Calculated properties

Within r²SCAN, the (010) face of LaYO2(O2) (No. 8) is found to have a surface energy γ of 1.13 J m-2.

Within r2SCAN+rVV10, Mg5Hf3 (No. 123) is found to have a shear modulus G of 25 GPa and a Young's modulus of 66 GPa.